Computed values

wurtzite AlN [P63mc], vanadium (V, which isn't a vacancy) on Al's site, charge 0, spin 1, about C3v symmetry, nucleus: Al with 4 N at 1.88 to 1.90 Å, 3.12 Å from the atom with the most spin, mean of 3 alike
functional: hybrid DFT (HSE06)
remark: the isotropic part lacks core polarization
²⁷Al Fermi contact coupling A_iso: 4.11 MHz
axial part b of the aluminum-27 hyperfine interaction (A∥ = A_iso + 2b): 0.61 MHz